Q: What does r²SCAN give for CoGeAs (Pmn21)?
A: The density ρ is 7.60 g/cm³, the ΔE vs. competing phases is 69 meV per atom, the cohesive energy per atom is 3.92 eV atom⁻¹ and the density of states at the Fermi level is 0.30 per eV per atom.

Q: What does B3LYP give for Lu7Bi8ZrO32 (I222, no. 23)?
A: The density ρ is 9.36 g/cm³.

Task: estimate the r²SCAN result for Nb8W (I4/mmm, no. 139).
Answer: density ρ 9.63 g/cm³, ΔE vs. competing phases 6 meV per atom, cohesive energy per atom 6.61 eV atom⁻¹ and density of states at the Fermi level 1.23 per eV per atom

Q: What does r2SCAN+rVV10 give for CuIn31Te16S32 (Cm, no. 8)?
A: The density ρ is 4.50 g/cm³, the ΔE vs. competing phases is 63 meV per atom and the cohesive energy per atom is 3.40 eV atom⁻¹.

Task: estimate the r²SCAN result for Ti4SnN3 (P6_3/mmc, no. 194).
Answer: density ρ 6.19 g/cm³, cohesive energy per atom 6.09 eV atom⁻¹ and density of states at the Fermi level 0.501 per eV per atom

Q: What does r²SCAN give for TbPd5Sb (P4/mmm, no. 123)?
A: The density ρ is 10.69 g/cm³, the ΔE vs. competing phases is 3 meV per atom and the density of states at the Fermi level is 0.24 per eV per atom.

Task: estimate the r²SCAN result for mullite-type BiMn2O5.
Answer: density ρ 7.17 g/cm³, ΔE vs. competing phases -62 meV per atom and cohesive energy per atom 4.74 eV atom⁻¹
When BiMn2O5 (Pbam) is measured, the density is 7.133 g/cm³ (pycnometry).

Task: estimate the r²SCAN result for Y2AlH2 (Cmcm, no. 63).
Answer: density ρ 3.89 g/cm³, ΔE vs. competing phases 133 meV per atom, cohesive energy per atom 3.84 eV atom⁻¹ and density of states at the Fermi level 0.27 per eV per atom

Q: What does HSE06+D3 give for Cu5Ge2Se7 (C2, no. 5)?
A: The density ρ is 5.87 g/cm³.

Task: estimate the r²SCAN result for Dion–Jacobson layered perovskite CsBa2Nb3O10.
Answer: density ρ 5.63 g/cm³, ΔE vs. competing phases -9 meV per atom and cohesive energy per atom 6.33 eV atom⁻¹

Q: What does r2SCAN+rVV10 give for SrIn2As2 (P63/mmc)?
A: The density ρ is 5.52 g/cm³, the ΔE vs. competing phases is -61 meV per atom and the cohesive energy per atom is 3.47 eV atom⁻¹.

Task: estimate the r2SCAN+rVV10 result for rock-salt HfN (Fm-3m) (no spin).
Answer: density ρ 13.90 g/cm³, cohesive energy per atom 7.76 eV atom⁻¹ and density of states at the Fermi level 0.294 per eV per atom
Experiment gives HfN (Fm-3m) a density of 14 g/cm³. Experiment gives HfN (cubic, Fm-3m) a cohesive energy of 7.57 eV per atom (atomization energy from thermochemical data at 298 K).

Q: What does r2SCAN+rVV10 give for LiBeBO3 (P-1)?
A: The density ρ is 2.48 g/cm³, the ΔE vs. competing phases is 16 meV per atom and the cohesive energy per atom is 6.09 eV atom⁻¹.

Q: What does r2SCAN+rVV10 give for B2 YCu?
A: The density ρ is 6.18 g/cm³, the ΔE vs. competing phases is 17 meV per atom, the cohesive energy per atom is 4.45 eV atom⁻¹ and the density of states at the Fermi level is 0.53 per eV per atom.

Task: estimate the r2SCAN+rVV10 result for HfTiInN (P-3m1).
Answer: density ρ 9.56 g/cm³, ΔE vs. competing phases 15 meV per atom, cohesive energy per atom 5.97 eV atom⁻¹ and density of states at the Fermi level 0.40 per eV per atom

Q: What does r2SCAN+rVV10 give for AuIn8As7S32 (P1, no. 1)?
A: The density ρ is 3.65 g/cm³, the ΔE vs. competing phases is 148 meV per atom and the cohesive energy per atom is 3.26 eV atom⁻¹.

Q: What does r²SCAN give for LiRhBi2 (Cmcm, no. 63)?
A: The density ρ is 9.41 g/cm³, the ΔE vs. competing phases is 96 meV per atom, the cohesive energy per atom is 3.16 eV atom⁻¹ and the density of states at the Fermi level is 0.38 per eV per atom.

Task: estimate the r2SCAN+U result for Cu3Nb2O8 (P-1, no. 2).
Answer: density ρ 5.59 g/cm³ and ΔE vs. competing phases 16 meV per atom

Q: What does r²SCAN give for Ti3Re2Tl (P4/mmm, no. 123)?
A: The density ρ is 12.07 g/cm³, the ΔE vs. competing phases is -1 meV per atom, the cohesive energy per atom is 5.54 eV atom⁻¹ and the density of states at the Fermi level is 0.52 per eV per atom.

Task: estimate the r2SCAN+rVV10 result for HfNb2C3 (P-3m1, no. 164).
Answer: density ρ 9.57 g/cm³, ΔE vs. competing phases -4 meV per atom, cohesive energy per atom 8.06 eV atom⁻¹ and density of states at the Fermi level 0.25 per eV per atom

Q: What does r2SCAN+rVV10 give for BaYCuTe3 (Cmcm, no. 63)?
A: The density ρ is 6.03 g/cm³, the ΔE vs. competing phases is -35 meV per atom and the cohesive energy per atom is 4.52 eV atom⁻¹.

Q: What does GGA-PBEsol give for LuAg2 (I4/mmm, no. 139)?
A: The density ρ is 11.09 g/cm³, the ΔE vs. competing phases is -53 meV per atom and the density of states at the Fermi level is 0.33 per eV per atom.

Q: What does r²SCAN give for LuAl7Ta16O48 (Fmmm, no. 69)?
A: The density ρ is 8.50 g/cm³ and the cohesive energy per atom is 7.15 eV atom⁻¹.

Task: estimate the r2SCAN+rVV10 result for MgZn3Te4 (P-43m).
Answer: density ρ 5.16 g/cm³, ΔE vs. competing phases 17 meV per atom and cohesive energy per atom 2.75 eV atom⁻¹

Q: What does r²SCAN give for polar orthorhombic ZrO2?
A: The density ρ is 5.99 g/cm³, the ΔE vs. competing phases is 17 meV per atom and the cohesive energy per atom is 7.52 eV atom⁻¹.
Measurements on ZrO2 (phase not stated) find a cohesive energy of 7.573 eV per atom (heats of formation). Measurements on ZrO2 (α, P21/c) find a density of 5.68 g/cm³.

Task: estimate the r²SCAN result for MnPd7 (Fm-3m, no. 225).
Answer: density ρ 11.13 g/cm³, ΔE vs. competing phases -1 meV per atom, cohesive energy per atom 4.19 eV atom⁻¹ and density of states at the Fermi level 1.10 per eV per atom

Task: estimate the r²SCAN result for ilmenite-type ZnTiO3 (R-3, no. 148).
Answer: density ρ 5.19 g/cm³, ΔE vs. competing phases 8 meV per atom and cohesive energy per atom 5.57 eV atom⁻¹
Experimentally, it has a density of 5.12 g/cm³ (298 K).

Task: estimate the r²SCAN result for NaCo4O8 (R-3m, no. 166).
Answer: density ρ 4.26 g/cm³, ΔE vs. competing phases 34 meV per atom and cohesive energy per atom 4.55 eV atom⁻¹

Task: estimate the r²SCAN result for Mg3Au6Cd (P21/m).
Answer: density ρ 12.81 g/cm³, ΔE vs. competing phases 13 meV per atom, cohesive energy per atom 3.12 eV atom⁻¹ and density of states at the Fermi level 0.27 per eV per atom

Task: estimate the r2SCAN+rVV10 result for Ti3NiZn2 (P-3m1, no. 164).
Answer: density ρ 6.33 g/cm³, ΔE vs. competing phases 60 meV per atom, cohesive energy per atom 4.09 eV atom⁻¹ and density of states at the Fermi level 0.52 per eV per atom

Task: estimate the r2SCAN+rVV10 result for Ba5La3Ga4O16 (P1, no. 1).
Answer: density ρ 6.23 g/cm³, ΔE vs. competing phases 39 meV per atom, cohesive energy per atom 5.81 eV atom⁻¹ and density of states at the Fermi level 0.43 per eV per atom

Q: What does r2SCAN+rVV10 give for Zr3Se3S (Cm, no. 8)?
A: The density ρ is 5.91 g/cm³, the ΔE vs. competing phases is 94 meV per atom, the cohesive energy per atom is 5.76 eV atom⁻¹ and the density of states at the Fermi level is 0.48 per eV per atom.